Calculated properties

Calculations on an O atom (neighbours Ga at 1.89 Å (which has 4 O), Ga at 1.97 Å (4 O), In at 2.16 Å (4 O); 2.27 Å from the defect) at an O vacancy (charge +2; the missing O was bonded to 2 In and 1 Ga; nearest metals Ga at 2.1 Å, In at 2.4 Å, In at 2.8 Å, Ga at 3.5 Å and In at 3.8 Å) in a-InGaZnO$_4$ (cooling rate 270 K/ps) (broadened by 1 eV, energy scale aligned to the experimental peak of ZnO) with LAK with a full core hole on r2SCAN geometries (remark: not checked against measurements; a learned potential made the glass; includes a lasting rearrangement of the glass) yield an O K-edge absorption cross section at the 1st of 3 peaks of 1.06 Mb, an O K-edge XANES peak height (absolute cross section, 2nd of 3 peaks) of 0.53 Mb and a photoabsorption cross-section σ at the 3rd of 3 O K-edge peaks of 0.48 Mb.
Calculations on an O atom (neighbours Ga at 1.86 Å (which has 4 O), Zn at 1.89 Å (4 O), In at 2.15 Å (6 O)) in amorphous phase of In-Ga-Zn-O with 2:1:3 cation stoichiometry (no defects, quench #6, broadening = 1 eV, energy calibrated to expt. ZnO peak) with r2SCAN with a full core hole (remark: not checked against measurements; a learned potential made the glass) yield a height of the only peak in the O K-edge absorption cross-section of 1.26 Mb.
Calculations on an O atom (neighbours Ga at 1.86 Å (which has 4 O), Ga at 1.87 Å (4 O), Ga at 2.13 Å (5 O)) in non-crystalline In-Ga oxide of metal composition In:Ga = 1:5 (no defects, quench #3, broadening = 1 eV, energy calibrated to expt. ZnO peak) with LAK with a full core hole on r2SCAN geometries (remark: not checked against measurements; a learned potential made the glass) yield an O K-edge absorption cross section at the 1st of 4 peaks of 1.10 Mb, an O K-edge XANES peak height (absolute cross section, 2nd of 4 peaks) of 0.81 Mb, a photoabsorption cross-section σ at the 3rd of 4 O K-edge peaks of 0.71 Mb and an O K-edge absorption cross section at the 4th of 4 peaks of 0.69 Mb.
Calculations on an O atom (neighbours Ga at 1.84 Å (which has 4 O), Ga at 1.84 Å (4 O), Zn at 1.96 Å (5 O)) in amorphous phase of In-Ga-Zn-O with 1:4:1 cation stoichiometry (no defects, quench no. 6, restructured to lower energy, spectral broadening 1 eV, energy calibration based on the experimental peak position of ZnO) with LAK with a full core hole on r2SCAN geometries (remark: not checked against measurements; a learned potential made the glass) yield an O K-edge absorption cross section at the 1st of 2 peaks of 1.33 Mb and an O K-edge XANES peak height (absolute cross section, 2nd of 2 peaks) of 0.43 Mb.
With LAK with a full core hole on r2SCAN geometries, we obtain for an O atom (of a hydroxyl; neighbours Zn at 2.05 Å (which has 5 O), In at 2.20 Å (6 O); H at 0.969 Å; 0.97 Å from the defect) at interstitial H (charge +1; as a hydroxyl; nearest metals Zn at 2.4 Å, In at 2.6 Å, In at 2.8 Å, In at 2.8 Å and In at 3.4 Å) in non-crystalline In-Zn oxide of metal composition In:Zn = 2:1 (broadened by 1 eV, energy scale aligned to the experimental peak of ZnO) (remark: not checked against measurements; a learned potential made the glass; includes a lasting rearrangement of the glass) an O K-edge absorption cross section at the 1st of 2 peaks of 1.03 Mb and an O K-edge XANES peak height (absolute cross section, 2nd of 2 peaks) of 0.95 Mb.
With r2SCAN with half a core hole, we obtain for an O atom (neighbours Zn at 1.85 Å (which has 3 O), Zn at 2.03 Å (4 O), Zn at 2.07 Å (4 O), In at 2.18 Å (5 O)) in amorphous phase of In-Ga-Zn-O with 1:3:6 cation stoichiometry (no defects, quench #8, broadening = 1 eV, energy calibrated to expt. ZnO peak) (remark: not checked against measurements; a learned potential made the glass) an O K-edge absorption cross section at the 1st of 4 peaks of 0.80 Mb, an O K-edge XANES peak height (absolute cross section, 2nd of 4 peaks) of 1.08 Mb, a photoabsorption cross-section σ at the 3rd of 4 O K-edge peaks of 1.04 Mb and an O K-edge absorption cross section at the 4th of 4 peaks of 0.48 Mb.
With r2SCAN with a full core hole, we obtain for an O atom (neighbours Ga at 1.83 Å (which has 5 O), Ga at 1.99 Å (6 O), In at 2.14 Å (5 O), In at 2.36 Å (5 O); 2.85 Å from the defect) at an O vacancy (charge 0; the missing O was bonded to 4 In; nearest metals In at 1.7 Å, In at 2.3 Å, In at 2.6 Å, In at 2.7 Å and Ga at 2.9 Å) in non-crystalline In-Ga oxide of metal composition In:Ga = 3:1 (broadened by 1 eV, energy scale aligned to the experimental peak of ZnO) (remark: not checked against measurements; a learned potential made the glass; it may ionize in a larger cell) an O K-edge absorption cross section at the 1st of 3 peaks of 1.04 Mb, an O K-edge XANES peak height (absolute cross section, 2nd of 3 peaks) of 0.89 Mb and a photoabsorption cross-section σ at the 3rd of 3 O K-edge peaks of 0.63 Mb.
With r2SCAN with half a core hole, we obtain for an O atom (neighbours Zn at 1.93 Å (which has 4 O), Zn at 2.02 Å (4 O), Zn at 2.04 Å (4 O), Ga at 2.11 Å (5 O)) in non-crystalline Ga-Zn oxide of metal composition Ga:Zn = 1:2 (no defects, quench no. 7, restructured to lower energy, spectral broadening 1 eV, energy calibration based on the experimental peak position of ZnO) (remark: not checked against measurements; a learned potential made the glass) an O K-edge absorption cross section at the 1st of 4 peaks of 0.79 Mb, an O K-edge XANES peak height (absolute cross section, 2nd of 4 peaks) of 0.96 Mb, a photoabsorption cross-section σ at the 3rd of 4 O K-edge peaks of 0.97 Mb and an O K-edge absorption cross section at the 4th of 4 peaks of 0.74 Mb.